Simulation summary

compound	space group	case	functional	remark	result
La3RuSn	P21/m	-	PBEsol	-	minimum nearest-neighbour distance 2.682 Å
C3 Nb2 Ta4	No. 157	neutral vacant Ta site (site 1 of 2), relative to the pure elements, supercell of 27 atoms	r2SCAN	-	ΔEf 5.48 eV
Sn1 Ti3	No. 221	-	SG4	-	N(E) within ~0.4 eV of EF 1.469 states/eV per atom
Ca3 O1 Si1	No. 221	Ge dopant on a Si site, 1 in every 7 substituted	r2SCAN	-	calculated HOMO-LUMO energy gap ΔEHL 0.185 eV
Br2 Cl4 Cs2 Ir1	No. 139	(100)-oriented surface, 11.1 Å thick film	MACE-MPA-0 (machine-learned potential)	-	surface energy 0.10 J/m2
D019 Ni3In	-	Ag dopant on an In site, 1 in every 6 substituted	PBEsol	-	N(E) within ~0.4 eV of EF 1.228 states/eV per atom; near-EF spin polarization -28.42 %; max. atomic spin moment ms 0.284 Bohr magnetons
Mo1 N7 Ti4 Zr2	No. 12	(100)-oriented surface, 9.6 Å thick film	AM05	doubtful: it includes the strain energy of another functional's geometry	surface energy 2.17 J/m2
PbSnSeTe	R-3m	As substituting for Te (next to 6 Pb), 1 in 8	HSE06	-	calculated largest energy gap near the Fermi level 0.251 eV; calculated HOMO-LUMO energy gap ΔEHL 0.000 eV
Cu2 Ge1 S2 Te1	No. 44	(100)-oriented surface, 7.8 Å thick film	r2SCAN	-	average nearest-neighbor distance ⟨dNN⟩ 2.280 Å; slab thickness between the outermost nuclei 6.666 Å; minimum nearest-neighbour distance 2.169 Å
Ti5Se4	I4/m	Te substituting for Se, 1 in 12	r2SCAN+SOC	-	N(E) within ~0.4 eV of EF 0.752 states/eV per atom
Ga2AlAsSb2	C222	Sn substituting for As, 25% Sn	LDA	-	calculated HOMO-LUMO energy gap ΔEHL 0.000 eV
Mg3Y3Pt2Al	P-62m	(10-10) surface, 12.9 Å film	PET-OMAD-S (machine-learned potential)	-	surface energy 1.13 J/m2
Br1 K3 O1	No. 127	(101)-oriented surface, 10.6 Å thick film	HISS	-	calculated lowest direct band-gap energy E_dir 1.894 eV
As1 B2 Nb4 Sn1	No. 187	Ta dopant on a Nb site (site 1 of 2), 1 in every 16 substituted	r2SCAN	-	cell length a 3.347 Å; lattice parameter c 12.92 Å; ⟨dNN⟩ (dopant site, 3-fold coordination) 2.282 Å; per-atom volume change ΔV/V0 -0.070 %
F3 In1 Mn1	No. 40	(100)-oriented surface, 6.1 Å thick film	BEEF-vdW	not the ground state	net spin moment 1.00 Bohr magnetons per atom
Y2Cu6Al	P-3m1	-	MVS	-	N(E) within ~0.4 eV of EF 0.455 states/eV per atom
C1 Ge5 Pb2 Si4	No. 146	-	r2SCAN	-	atomic volume 20.9 Å^3/atom
Ir4 Ru1	No. 87	(110)-oriented surface, 17.1 Å thick film	optB88-vdW	-	calculated VBM–CBM gap 0.00 eV
ordered Sr0.5Ca1.5Ge	No. 26	(110)-oriented surface, 12.8 Å thick film	HSE06	-	calculated VBM–CBM gap 0.54 eV
Ag2 Ir1 Zn5	No. 12	neutral vacant Ir site, simulation box of 32 atoms	r2SCAN+SOC	-	N(E) within ~0.4 eV of EF 0.280 states/eV per atom
Al3 Mo2 V2	No. 166	(0001)-oriented surface, 18.4 Å thick film	PET-OMAD-S (machine-learned potential)	-	surface energy 2.02 J/m2
Ag1 In3 Ir2 Y3	No. 189	(10-10)-oriented surface, 13.1 Å thick film	PBEsol	doubtful	N(E) within ~0.2 eV of EF 0.571 states/eV per atom
Ba2 Mg6 Sn3	No. 157	Ca dopant on a Mg site (7-fold site), 1 in every 18 substituted	WC	-	N(E) within ~0.4 eV of EF 0.374 states/eV per atom
Ga6 Mg5 Zn1	No. 71	-	r2SCAN+SOC	-	N(E) within ~0.4 eV of EF 0.316 states/eV per atom